DFT results

At the B3LYP-D4/C-PCM with 12 explicit outer waters level, [Cr(C2H3O2)(OH)(H2O)4]⁺ in aqueous solution (octahedral, quartet, ligand bound by 1 carboxyl O; ligand, in any protonation state: acetate) shows an average Cr–O(carboxyl) bond length of 1.981 Å, a mean Cr–O(hydroxo) distance of 1.928 Å, a Cr–water bond distance (avg.) of 2.028 Å, a hydrogen-bond number N_HB (donor: solute, acceptor: outer waters) of 7 and a hydrogen-bond number N_HB (donor: outer waters, acceptor: solute) of 4.